With DFT-PBEsol, we obtain for InPbI₂Br (space group Cm, monoclinic) a transverse speed of sound in a polycrystal of 1.018 km/s and an elastic Debye temperature of 99.52 K.

With PET-OMat-S (machine-learned potential), we obtain for Ta₄Rh₃Au₅ (space group Cm, monoclinic) a transverse speed of sound in a polycrystal of 1.716 km/s and an elastic Debye temperature of 225.6 K.

Calculations on Sr2PdPtO6 (space group P312) with SevenNet-0 (machine-learned potential) yield a transverse speed of sound in a polycrystal of 2.229 km/s and an elastic Debye temperature of 296.2 K.

Calculations on SrPbSb2O4Cl2 (space group Amm2) with HISS+SOC yield a transverse speed of sound in a polycrystal of 2.196 km/s and an elastic Debye temperature of 274.8 K.

Calculations on GeSi₇C₈ (space group P4̄m2, tetragonal) with DFT-PBEsol yield a transverse speed of sound in a polycrystal of 7.097 km/s and an elastic Debye temperature of 1061 K.

With MACE-MPA-0 (machine-learned potential), we obtain for Y₃Zn₂CdIn₆ (space group C2/m, monoclinic) a transverse speed of sound in a polycrystal of 2.204 km/s and an elastic Debye temperature of 253.6 K.

With DFT-PBEsol, we obtain for CdInAlSe₃Te (space group P1, triclinic) a transverse speed of sound in a polycrystal of 1.817 km/s and an elastic Debye temperature of 198.0 K.

Calculations on BeSnPAs (space group I2₁2₁2₁, orthorhombic) with DFT-PBEsol yield a transverse speed of sound in a polycrystal of 3.154 km/s and an elastic Debye temperature of 378.9 K.

Calculations on Fe₆CoNi₂Pd₃ (space group C2/m, monoclinic) with EAM (force field) yield a transverse speed of sound in a polycrystal of 2.281 km/s and an elastic Debye temperature of 329.3 K.

With HISS, we obtain for La4Y2SnSiC2 (space group I4/mmm) a transverse speed of sound in a polycrystal of 3.070 km/s and an elastic Debye temperature of 340.4 K.

With DFT-PBEsol, we obtain for WCo₈ (space group I4/mmm, tetragonal) a transverse speed of sound in a polycrystal of 3.346 km/s and an elastic Debye temperature of 503.2 K.

With DFT-PBEsol, we obtain for CSi4 (space group C2/m) a transverse speed of sound in a polycrystal of 5.272 km/s and an elastic Debye temperature of 697.7 K.

With DFT-r2SCAN, we obtain for Mo3Cu (space group Cmmm) a transverse speed of sound in a polycrystal of 3.018 km/s and an elastic Debye temperature of 410.4 K.

With DFT-PBEsol, we obtain for PbSi₅C₆ (space group C222, orthorhombic) a transverse speed of sound in a polycrystal of 5.460 km/s and an elastic Debye temperature of 797.6 K.

Calculations on Rb3K2AgO2Te (space group P-4m2) with DFT-PBEsol yield a transverse speed of sound in a polycrystal of 1.692 km/s and an elastic Debye temperature of 178.0 K.

With BEEF-vdW, we obtain for Mg₃CdB₈ (space group P6/mmm, hexagonal) a transverse speed of sound in a polycrystal of 5.158 km/s and an elastic Debye temperature of 788.6 K.

With DFT-PBEsol, we obtain for Ga₃BP₄ (space group P4̄m2, tetragonal) a transverse speed of sound in a polycrystal of 3.970 km/s and an elastic Debye temperature of 502.4 K.

With DFT-PBEsol, we obtain for Fe₈Co₂AlSn (space group I4/mmm, tetragonal) a transverse speed of sound in a polycrystal of 3.328 km/s and an elastic Debye temperature of 486.2 K.

With Stillinger-Weber (force field), we obtain for CdHgZn₄S₄Se₂ (space group Cm, monoclinic) a transverse speed of sound in a polycrystal of 2.357 km/s and an elastic Debye temperature of 278.5 K.

Calculations on lanthanum oxide (La₂O₃) (space group R3̄c, rhombohedral) with DFT-r2SCAN yield a transverse speed of sound in a polycrystal of 2.608 km/s and an elastic Debye temperature of 334.8 K. When La2O3 (P-3m1) is measured, the Debye temperature is 433 K.

With DFT-PBEsol, we obtain for CsZn₄P₂As (space group P4/mmm, tetragonal) a transverse speed of sound in a polycrystal of 2.209 km/s and an elastic Debye temperature of 263.3 K.

Calculations on Ni₄Ag₄Ge (space group I4/mmm, tetragonal) with DFT-PBEsol yield a transverse speed of sound in a polycrystal of 2.046 km/s and an elastic Debye temperature of 287.2 K.

With DFT-PBEsol, we obtain for Sc2Se3 (space group P21/m) a transverse speed of sound in a polycrystal of 2.340 km/s and an elastic Debye temperature of 269.3 K.

Calculations on Pb₃Si₃Ge₂ (space group Pmm2, orthorhombic) with PET-MAD-S 1.6 (machine-learned potential) yield a transverse speed of sound in a polycrystal of 1.909 km/s and an elastic Debye temperature of 209.4 K.